DFT results

the reaction SiClN(C(CH3)(NCH3))(CH3)* → SiN(C(CH3)(NCH3))(CH3)* + Cl* on Si-terminated NiSi2(111) was studied in RPBE//rev-vdW-DF2, where its transition-state energy relative to the adsorbed reactant equals 0.43 eV. cyclo[C(C)CCHCHCH]* → CCHCHCHCC* on Ir(111) was studied in rev-vdW-DF2 (remark: this method missed its lab check), where its transition-state energy relative to the adsorbed reactant equals 0.95 eV. Within rev-vdW-DF2, the reaction Mo(NH)Br* → MoBr* + NH* on Mo/N-terminated β-Mo2N(001) (remark: this method missed its lab check; the surface itself rearranges; a much lower path may exist) is found to have a transition-state energy relative to the adsorbed reactant of 1.27 eV. CH3NC(a) → CH2NC(a) + H(a) on the (110) face of CsCl-prototype RuSi terminated by both Ru and Si was studied in r2SCAN+rVV10//rev-vdW-DF2 (remark: the same calculation in rev-vdW-DF2 missed its lab check), where its transition-state energy relative to the adsorbed reactant equals 1.35 eV. Within RPBE//rev-vdW-DF2, CH2CH(CH2)O(ads) → CH2CHCH2(ads) + O(ads) on the Mo(111) surface is found to have a transition-state energy relative to the adsorbed reactant of 0.36 eV. the reaction SiBr* → Br* + Si* on Si-terminated Mo3Si(110) was studied in optB88-vdW//rev-vdW-DF2 (remark: the same calculation in rev-vdW-DF2 missed its lab check; the saddle is mainly another motion than the bond's breaking), where its transition-state energy relative to the adsorbed reactant equals 0.22 eV. breakdown of CH3C(N)NCH(CH)CH2 already adsorbed on Al/Co-terminated CoAl(110) into CH3C(N)N* and CH2CHCH* was studied in rev-vdW-DF2 (remark: this method missed its lab check), where its transition-state energy relative to the adsorbed reactant equals 0.64 eV. splitting of chemisorbed MoOBr3 into adsorbed MoBr3 and an oxygen adatom on Si-terminated MoSi2(112) with the tetragonal structure was studied in rev-vdW-DF2 (remark: this method missed its lab check; the saddle has no imaginary mode on a rigid slab; the saddle is mainly another motion than the bond's breaking; further bonds break past the saddle), where its transition-state energy relative to the adsorbed reactant equals 0.15 eV. Within RPBE//rev-vdW-DF2, CH2CHCHC* → CHCHCHC* + H* on Al/Sc-terminated Al3Sc(111) is found to have a transition-state energy relative to the adsorbed reactant of 0.92 eV. Within RPBE//rev-vdW-DF2, CCHC(a) → CHC(a) + C(a) on the nickel (111) surface is found to have a transition-state energy relative to the adsorbed reactant of 1.33 eV. Within RPBE//rev-vdW-DF2, the bond scission of adsorbed CH3NH that gives CH3* and NH* on the Al-terminated (110) surface of Al3Ti is found to have a transition-state energy relative to the adsorbed reactant of 1.87 eV. Within optB88-vdW//rev-vdW-DF2, Rh(PF3)3* → Rh(PF3)2* + PF3* on Si-terminated RhSi(011) (MnP-type, b < a < c) (remark: the same calculation in rev-vdW-DF2 missed its lab check) is found to have a transition-state energy relative to the adsorbed reactant of 0.70 eV.